Calculated properties

compound  symmetry  theory  mean distance from the Ag site to its 12 nearest neighbours [Å]
Ag₃Zn₈  C2/m  PBEsol  2.745